Crystal & Case & Functional & Remark & Result \\
\hline
a-HfO2 (6.7 OH/nm²) & reaction O-H* + HfCl4 → O-HfCl3* + HCl at a full inhibitor layer of CF3C2H4SH (bound by CF3C2H4SH + OH* → C3H4SF3* + H2O; 3.3 per nm²), 1.19 nm² surface unit cell, gas-phase pressure of 10 Pa & transition-state theory on optB88-vdW//r2SCAN+rVV10 & not checked against measurements; an unconfirmed saddle; one patch of a glass that a learned potential made; the separated products may be too high; with estimated vibrations & log10 of the net rate per site in s⁻¹, ignoring competing reactions (150 °C) 4.1; log10 of the net rate per site in s⁻¹, ignoring competing reactions (250 °C) 4.0; log10 of the net rate per site in s⁻¹, ignoring competing reactions (350 °C) 3.6 \\
bare TiN(100) & reaction Ru(EtCp)(NC4H4) → C11H12NRu* + H* (by C-H scission, on the surface's metal atoms; Ru(EtCp)(NC4H4) = (ethylcyclopentadienyl)(pyrrolyl)ruthenium), 1.16 nm² cell, gas at 10 Pa & transition-state theory on r2SCAN+rVV10 & this method missed its lab check on sticking probabilities; a lower, reacted state exists; a structure isn't fully relaxed; assumes that the H is carried off & log10 of the net rate per site in s⁻¹, ignoring competing reactions (150 °C) -9.9; log10 of the net rate per site in s⁻¹, ignoring competing reactions (250 °C) -5.5; log10 of the net rate per site in s⁻¹, ignoring competing reactions (350 °C) -2.4; log10 of the net rate per site in s⁻¹, ignoring competing reactions (450 °C) -0.2 \\
clean Cu(111) & reaction HfCp2Me2 → Hf(C5H5)2Me* + Me* (HfCp2Me2 = bis(cyclopentadienyl)dimethylhafnium) at a full inhibitor layer of pyridine (bound by pyridine → C5H4N* + ½ H2; 4.7 per nm²), less one molecule per cell,, 1.48 nm² surface unit cell, gas-phase pressure of 10 Pa & transition-state theory on optB88-vdW//r2SCAN+rVV10 & not checked against measurements; from a constrained structure, not a true saddle; its electronic state is in doubt; the product can fall back, so it assumes a further step that takes 1 s; with estimated vibrations & log10 of the net rate per site in s⁻¹, ignoring competing reactions (150 °C) -17.5; log10 of the net rate per site in s⁻¹, ignoring competing reactions (250 °C) -16.9; log10 of the net rate per site in s⁻¹, ignoring competing reactions (350 °C) -16.4 \\
a-SiO2 (4.1 OH/nm²) & reaction O-H* + Ir(MeCp)(chd) → O-Ir(MeCp)(chd·H)* (Ir(MeCp)(chd) = (1,3-cyclohexadiene)(methylcyclopentadienyl)iridium), 1.45 nm² surface unit cell, gas-phase pressure of 10 Pa & transition-state theory on r2SCAN+rVV10 & this method missed its lab check on sticking probabilities; one patch of a glass that a learned potential made; the product can fall back, so it assumes a further step that takes 1 s; the saddle may be that of another motion; the slab has a lower form; with estimated vibrations & log10 of the net rate per site in s⁻¹, ignoring competing reactions (150 °C) -4.0; log10 of the net rate per site in s⁻¹, ignoring competing reactions (250 °C) -6.2; log10 of the net rate per site in s⁻¹, ignoring competing reactions (350 °C) -7.7; log10 of the net rate per site in s⁻¹, ignoring competing reactions (450 °C) -8.7 \\
clean W(110) & reaction [C2H5O]* + Ru(tmm)(CO)3 → [C2H5O]Ru(tmm)(CO)2* + CO (Ru(tmm)(CO)3 = tricarbonyl(trimethylenemethane)ruthenium) at a full inhibitor layer of ethanol (bound by EtOH → C2H5O* + ½ H2; 6.7 per nm²), 1.48 nm² surface unit cell, gas-phase pressure of 10 Pa & transition-state theory on optB88-vdW//r2SCAN+rVV10 & not checked against measurements; from a constrained structure, not a true saddle; the final products' energy is unknown; with estimated vibrations & log10 of the net rate per site in s⁻¹, ignoring competing reactions (150 °C) -59.6; log10 of the net rate per site in s⁻¹, ignoring competing reactions (250 °C) -48.9; log10 of the net rate per site in s⁻¹, ignoring competing reactions (350 °C) -41.6 \\
clean Ru(0001) & reaction Ru(EtCp)2 → C14H17Ru* + H* (by C-H scission; Ru(EtCp)2 = bis(ethylcyclopentadienyl)ruthenium) at a full inhibitor layer of (dimethylamino)dimethyl(octyl)silane (bound by SiMe2(nOct)(NMe2) → SiC12H28N* + ½ H2; 1.9 per nm²), less one molecule per cell,, 1.57 nm² surface unit cell, gas-phase pressure of 10 Pa & transition-state theory on optB88-vdW//r2SCAN+rVV10 & not checked against measurements; assumes that the H is carried off; the reference layer relaxed to a lower form; with estimated vibrations & log10 of the net rate per site in s⁻¹, ignoring competing reactions (150 °C) 1.8; log10 of the net rate per site in s⁻¹, ignoring competing reactions (250 °C) 2.1; log10 of the net rate per site in s⁻¹, ignoring competing reactions (350 °C) 1.6 \\